Calculated properties

[r2SCAN meta-GGA] MoZrN2 (space group P-6m2): ρ = 8.159 g/cm3, average nearest-neighbour interatomic distance = 2.190 Å, cell length a = 2.981 Å, lattice constant c = 5.691 Å, average nearest-neighbor distance at the 6-coordinate Mo site = 2.144 Å